{"compound": "the reaction MoI* → Mo* + I* on Si-terminated hexagonal MoSi2(10-11)", "method": "rev-vdW-DF2", "remark": "the surface itself rearranges; the saddle is mainly another motion than the bond's breaking", "transition-state Mo–I bond length for the bond being broken [Å]": 2.76, "magnitude of the imaginary vibrational wavenumber at the saddle point, slab kept rigid [cm-1]": 18, "net Bader charge on the adsorbate in the activated complex [e]": -0.12, "zero-point energy correction to the forward activation energy [eV]": -0.01}